Computed values

ordered Zr₀.₅Ti₀.₅Se₂ (P1̄)
functional: DFT-HSE06
formation energy: -1.30 eV/atom

Ba₃GeO₅ (P4̄3m)
functional: DFT-HSE06
formation energy: -2.56 eV/atom

YMoB₄ (P6/mmm)
functional: DFT-HSE06
remark: doubtful: it includes the strain energy of another functional's geometry
formation energy: -0.55 eV/atom

Sr₃As₂P (P6̄2m)
functional: DFT-HSE06
formation energy: -1.20 eV/atom

InSeS2 (P1)
functional: rSCAN
remark: doubtful: it includes the strain energy of another functional's geometry
formation energy: -0.37 eV/atom

Cu₂ZnSiS₂Se₂ (Fmm2)
functional: OFR2
remark: doubtful: it includes the strain energy of another functional's geometry
formation energy: -0.52 eV/atom

VW2N3 (P-62c)
functional: DFT (LDA)
formation energy: -0.97 eV/atom

Cd₂MgSeTe₂ (P3m1)
functional: PET-OMAD-S (machine-learned potential)
formation energy: -0.59 eV/atom